Simulation summary

hybrid DFT (HSE06) gives the Ga–La complex (Ga_{Al}–La_{Al}) in α-aluminum oxide (defect charge +1, electron spin 1/2, point symmetry ~C1) a total spin population on the Al atoms of -0.01 electrons, a total spin population on the Ga atoms of -0.01 electrons, a total spin population on the La atoms of 0.02 electrons and a total spin population on the O atoms of 1.00 electrons.
r²SCAN on HSE06 geometries gives Al on Hf's site next to Y on Hf's site in monoclinic HfO2 in P21/c (charge -1, spin 1/2, about C1 symmetry) (remark: this charge is never the stable one) a total spin population on the Al atoms of -0.01 electrons, a total spin population on the Hf atoms of -0.02 electrons, a total spin population on the O atoms of 1.02 electrons and a total spin population on the Y atoms of 0.01 electrons.
r²SCAN on HSE06 geometries gives Hf on Al's site next to Si on Al's site in wurtzite AlN in P63mc (charge -1, spin 1/2, about Cs symmetry) a total spin population on the Al atoms of 0.19 electrons, a total spin population on the Hf atoms of 0.36 electrons, a total spin population on the N atoms of 0.29 electrons and a total spin population on the Si atoms of 0.16 electrons.